Computed values

Compound & Symmetry & Method & E_form [eV per atom] \\
\hline
PbSnI4 & #12 & r2SCAN+rVV10 & -0.63 \\
Ac3Cu2MnO9 & #164 & r2SCAN+U & -2.61 \\
Zr2FePdSb2 & #122 & r2SCAN meta-GGA & -0.72 \\
K6AtCl5 & #12 & r2SCAN+rVV10 & -2.13 \\
ternary skutterudite Rh2Ge3Se3 & #148 & r2SCAN meta-GGA & -0.55 \\
Mg6Ni16Ge7 & Fm-3m & r2SCAN meta-GGA & -0.36 \\
Rb4CaF6 & #167 & r2SCAN meta-GGA & -3.24 \\
Ca3Ni3Ga & #63 & r2SCAN meta-GGA & -0.26 \\
YScAs2 & #166 & r2SCAN meta-GGA & -1.69 \\
C10H12MoO2S4 & P-1 & r2SCAN+rVV10 & -0.22 \\
AlCrTaO6 & #102 & r2SCAN+U & -2.84 \\
LaCu2Sn & #59 & r2SCAN meta-GGA & -0.41 \\
Sc7Pt2Se2 & Imm2 & r2SCAN meta-GGA & -1.24 \\
Hf2NiPd & C2/m & r2SCAN meta-GGA & -0.60 \\
Ni5Cu2Zn2 & #12 & r2SCAN meta-GGA & -0.07 \\
Ti8C3ON3 & #166 & r2SCAN meta-GGA & -1.57 \\
AgIn4Bi & #12 & r2SCAN meta-GGA & 0.05 \\
Na3LaTb2S6 & #12 & r2SCAN meta-GGA & -2.13 \\
ScZr2Rh9 & P4/mmm & r2SCAN meta-GGA & -0.71 \\
Ta6Nb3Te2S3 & #11 & r2SCAN meta-GGA & -0.62 \\
Ti2Pd8Sb & #12 & r2SCAN meta-GGA & -0.53 \\
C6H20Cl4N4 & #12 & r2SCAN+rVV10 & -0.42 \\
PbHgNpBr6 & #163 & r2SCAN+rVV10 & -1.18 \\
Cs2NaGeSb2 & Ibam & r2SCAN+rVV10 & -0.47 \\
Ra3Y2Cu2PtO10 & C2/m & r2SCAN+U & -2.42 \\
Ba2ZnSn & #225 & r2SCAN meta-GGA & -0.53 \\
TiMnSi & #62 & r2SCAN meta-GGA & -0.65 \\
Ba6AuZn2 & #12 & r2SCAN meta-GGA & -0.23 \\
MgMnSnO4 & Imma & r2SCAN+U & -2.25 \\
La2ZrN2Se2 & I4/mmm & r2SCAN meta-GGA & -2.05 \\
NH4BAsO4F & Cc & r2SCAN+rVV10 & -1.45 \\
TiNi4Ir & #12 & r2SCAN meta-GGA & -0.31 \\